DFT results

## H_i near the Al2O3/Al0.25Ga0.75N(0001) interface, 1.4 Å into the amorphous Al2O3 from interface 1, the Ga face, (0001), of Al0.25Ga0.75N against Al2O3, bonded to 1 H at charge +1, bonded to 1 Al + 1 Ga at charge -1
HSE06 hybrid DFT results
remark: one site in one model; a metastable level; the defect moves or rebonds away from this site; its depth differs with its charge; this method missed its lab check; includes rebonding
defect level above the Al0.25Ga0.75N VBM for a change of charge from 0 to -1 with atoms frozen in the initial-state geometry: 4.31 eV
reorganization energy in the final charge state, q = 0 → -1: 1.66 eV
defect level above the Al0.25Ga0.75N VBM for a change of charge from -1 to 0 with atoms frozen in the initial-state geometry: 0.26 eV
reorganization energy in the final charge state, q = -1 → 0: 2.39 eV
ΔQ between the relaxed geometries of charge states 0 and -1: 5.7 amu^½ Å